Simulation summary

Task: estimate the r2SCAN+rVV10 result for β-Si₃N₄(0001) precovered with 6.0 F nm⁻² and 6.0 NH nm⁻², with a further 1.3 HF nm⁻² adsorbed (cell area 1.50 nm²) (remark: a rebuilt layer, which a real surface needn't reach; from a provisional projection).
Answer: mean H-N ICOHP for added hydrogen bonded to 1 N -8.94 eV and mean H-N bond order (ICOBI) for added H bonded to 1 N 0.85

Task: estimate the r2SCAN+rVV10 result for pristine AlN(101̄0) after adsorption of 9.7 HF/nm² (cell area 0.93 nm²) (remark: a rebuilt layer, which a real surface needn't reach; from a provisional projection).
Answer: mean H-N ICOHP for added hydrogen bonded to 1 N -8.80 eV and mean H-N bond order (ICOBI) for added H bonded to 1 N 0.84